With r²SCAN, we obtain for Sc3CuIn3Si2 (P-62m) a PDOS(E_F) of scandium 3d orbitals per eV per atom of Sc of 0.85, a PDOS(E_F) of copper 3d orbitals per eV per atom of Cu of 0.14, a PDOS(E_F) of indium 5s orbitals per eV per atom of In of 0.062, a PDOS(E_F) of indium 5p orbitals per eV per atom of In of 0.21 and a PDOS(E_F) of silicon 3p orbitals per eV per atom of Si of 0.23. With r2SCAN+U+rVV10, we obtain for monoclinic RbCaFe2Cl8 (C2/m, monoclinic) an average volume per atom of 29.1 Å³/atom. Calculations on tetragonal Ag3BiO3 (I41, tetragonal) with r²SCAN yield a m_e* of 1.60 m₀. Calculations on C13H11NO (P-1) with r2SCAN+rVV10 shifted to the HSE06 gap yield a zero-frequency electronic refractive index of 1.85, a clamped-ion dielectric permittivity ε(∞) of 3.43, a refractive index n (λ = 589 nm) of 1.91, an optical anisotropy Δn in the long-wavelength limit of 0.428, a refractive-index anisotropy at 589 nm of 0.501 and a V_d of 18. With r²SCAN, we obtain for NaZn13 (Fm-3c) an interband imaginary permittivity ε″ at 0.5 eV of 15, an interband imaginary permittivity ε″ at 0.75 eV of 57, an interband imaginary permittivity ε″ at 1 eV of 58, an interband imaginary permittivity ε″ at 1.25 eV of 74, an interband imaginary permittivity ε″ at 1.5 eV of 74 and an interband imaginary permittivity ε″ at 2 eV of 37. Calculations on tetragonal VW6Mo (P4/mmm, tetragonal) with r²SCAN yield an electric field gradient V_zz at V of -0.27 ×10²¹ V/m², an asymmetry parameter η of the V EFG tensor of 0.00, a V quadrupolar coupling magnitude of 0.341 MHz, a highest-frequency V NQR line of 0.073 MHz, an electric field gradient V_zz at Mo of 0.51 ×10²¹ V/m² and an asymmetry parameter η of the Mo EFG tensor of 0.00. Calculations on monoclinic Ba2Cu2ZrS5 (C2/m, monoclinic) with r²SCAN yield an n-type DOS effective mass of 0.84 m₀, a CB effective density of states at 300 K of 1.9e+19 per cm³, a gap to the next-higher conduction band of 1.31 eV, an effective mass of holes of 0.81 m₀, an effective hole mass for density of states calculations of 0.87 m₀ and an effective density of states in the valence band at 300 K of 2e+19 per cm³. With r²SCAN, we obtain for hexagonal CaYPd6 (P-6m2, hexagonal) an electric field gradient V_zz at Ca of 0.14 ×10²¹ V/m², an asymmetry parameter η of the Ca EFG tensor of 0.00, a Ca quadrupolar coupling magnitude of 0.134 MHz, a highest-frequency Ca NQR line of 0.029 MHz, an electric field gradient V_zz at Y of -0.29 ×10²¹ V/m² and an asymmetry parameter η of the Y EFG tensor of 0.00. With r2SCAN+rVV10, we obtain for Bi3Te2Se2 (C2/m) a distance between the nearest bismuth and selenium atoms of 2.86 angstrom and a distance between the nearest bismuth and tellurium atoms of 3.11 angstrom. Calculations on (ClO2)SbF6 (P2/c) with r2SCAN+rVV10 shifted to the HSE06 gap yield a refractive index n along [010] at λ = 589 nm of 1.53, an index of refraction at 589 nm along a principal axis tilted 7° from a of 1.61 and a 589 nm index of refraction with vibration direction nearly normal to (001) of 1.72. With r²SCAN, we obtain for monoclinic La2RuAl (Cm, monoclinic) a PDOS(E_F) of lanthanum 5d orbitals per eV per atom of La of 0.87, a PDOS(E_F) of lanthanum 4f orbitals per eV per atom of La of 0.074, a PDOS(E_F) of ruthenium 4d orbitals per eV per atom of Ru of 0.46 and a PDOS(E_F) of aluminum 3p orbitals per eV per atom of Al of 0.41. With r2SCAN+rVV10, we obtain for monoclinic Cs3ScU2Te6 (C2/m, monoclinic) a formation energy from the elements of -1.32 eV atom⁻¹. Calculations on the 121Sb Mössbauer spectrum of TlSbSiSe4 (P21/m) with r2SCAN+rVV10 yield a Sb isomer shift relative to InSb of -7.26 mm/s, a Sb quadrupole interaction eQV_zz of 3.95 mm/s, an electric field gradient V_zz at Sb of -9.00 ×10²¹ V/m² and an asymmetry parameter η of the Sb EFG tensor of 0.90. With r2SCAN+rVV10, we obtain for monoclinic Cs3Rb2BaI6 (C2/m, monoclinic) a formation energy from the elements of -1.68 eV atom⁻¹. With r²SCAN, we obtain for monoclinic La8Ni2C (C2/m, monoclinic) a magnetic moment of 0.09 μ_B/atom. With r²SCAN, we obtain for SmPdGa (Pnma) an average Bader charge of Sm of 1.50 e, an average Bader charge of Pd of -1.25 e and an average Bader charge of Ga of -0.25 e. Calculations on triclinic Lu2FeTiO6 (P-1, triclinic) with r2SCAN+U yield an electric field gradient V_zz at Lu of 32.4 ×10²¹ V/m², an asymmetry parameter η of the Lu EFG tensor of 0.13, a Lu quadrupolar coupling magnitude of 2735 MHz, a highest-frequency Lu NQR line of 585 MHz, an electric field gradient V_zz at Fe of 15.6 ×10²¹ V/m² and an asymmetry parameter η of the Fe EFG tensor of 0.20. Calculations on tetragonal LaRu2SiAs (I4mm, tetragonal) with r²SCAN yield an absorptive part ε_2 of the interband dielectric function averaged from 800 to 2500 nm of 18. Calculations on monoclinic Na2UTiTe4 (P2/m, monoclinic) with r2SCAN+rVV10 yield a magnetization of 0.20 T and a DOS spin polarization at E_F of 100 %. With r2SCAN+rVV10, we obtain for monoclinic CsAgPmCl5 (C2/c, monoclinic) a distance between the nearest silver and chlorine atoms of 2.59 angstrom, a distance between the nearest promethium and chlorine atoms of 2.70 angstrom and a distance between the nearest cesium and chlorine atoms of 3.39 angstrom. With r2SCAN+rVV10, we obtain for rhombohedral TaSeS (R3m, rhombohedral) a L* of 60, a colour parameter a* of 2, a b* coordinate in CIELAB colour space of -3 and a chroma in the CIE L*a*b* colour space of 4. With r²SCAN, we obtain for trigonal CsAc(SeO4)2 (P-3, trigonal) an ab-plane hole mass of 5.1 m₀ and a hole effective mass along c of 3.7 m₀. With r2SCAN+rVV10 shifted to the HSE06 gap, we obtain for rhombohedral Rb4NaPa3Se8 (R-3m, rhombohedral) a computed excess of the optical onset over the energy gap of 0.17 eV, a photon energy at which the direct absorption coefficient reaches 10 μm⁻¹ of 3.01 eV, a linear absorption coefficient (direct transitions, 589 nm) of 1.6 per μm and a limiting efficiency of a 0.5-micrometre-thick solar cell based on the direct absorption spectrum of 0.7 %. With r2SCAN+rVV10, we obtain for tetragonal In2GaBi (P4/mmm, tetragonal) a formation energy from the elements of 0.10 eV atom⁻¹. With r²SCAN, we obtain for tetragonal ScZrCoRu (P4mm, tetragonal) an average QTAIM atomic volume of Sc of 10.6 Å^3, an average QTAIM atomic volume of Zr of 13.5 Å^3, an average QTAIM atomic volume of Co of 19.4 Å^3 and an average QTAIM atomic volume of Ru of 22.6 Å^3. With r²SCAN, we obtain for Sc10Sn4N3 (I4/mmm) an intraband plasma frequency of 2.53 eV, an rms Fermi velocity ⟨v_F²⟩^(1/2) of 2.74 ×10⁵ m/s, a resistivity–mean free path product (ρλ) of 22.3 ×10⁻¹⁶ Ω m², a lowest plasma frequency ω_p of 1.52 eV, a maximum plasma energy ħω_p of 2.91 eV and a resistivity–mean free path product along the best axis of 17.3 ×10⁻¹⁶ Ω m². Calculations on Ag2Te2Se (P-1) with r2SCAN+rVV10 yield a single-crystal elastic constant C45 of -7.0 GPa, a single-crystal elastic constant C46 of 0.5 GPa and a single-crystal elastic constant C56 of -3.2 GPa. Calculations on orthorhombic Ag2SbAsS4 (Imma, orthorhombic) with r²SCAN yield an average Bader charge of Ag of 0.50 e, an average Bader charge of Sb of 1.26 e, an average Bader charge of As of 0.87 e and an average Bader charge of S of -0.78 e. Calculations on Sr3Ta2O8 (R-3m) with r2SCAN shifted to the HSE06 gap yield a photon energy at which the direct absorption coefficient reaches 1 μm⁻¹ of 6.10 eV, a computed excess of the optical onset over the energy gap of 0.36 eV, a photon energy at which the direct absorption coefficient reaches 10 μm⁻¹ of 7.04 eV, a linear absorption coefficient (direct transitions, 589 nm) of 0.00 per μm and a limiting efficiency of a 0.5-micrometre-thick solar cell based on the direct absorption spectrum of 0.0 %. Calculations on orthorhombic YbZr2F11 (Ibam, orthorhombic) with r²SCAN yield a distance between the nearest zirconium and fluorine atoms of 2.04 angstrom and a distance between the nearest ytterbium and fluorine atoms of 2.24 angstrom. Calculations on CaNiRuB2 (I-4m2) with r²SCAN yield a PDOS(E_F) of calcium 3d orbitals per eV per atom of Ca of 0.099, a PDOS(E_F) of nickel 3d orbitals per eV per atom of Ni of 0.16, a PDOS(E_F) of ruthenium 4d orbitals per eV per atom of Ru of 0.10 and a PDOS(E_F) of boron 2p orbitals per eV per atom of B of 0.14. With r2SCAN+rVV10, we obtain for tetragonal La2Y2CSb2 (I4/mmm, tetragonal) a number of 5s electrons per antimony atom in filled states of 1.5, a DOS-weighted average of E − E_F over occupied Sb 5s states of -9.74 eV, a number of 5p electrons per antimony atom in filled states of 3.8 and a DOS-weighted average of E − E_F over occupied Sb 5p states of -2.97 eV.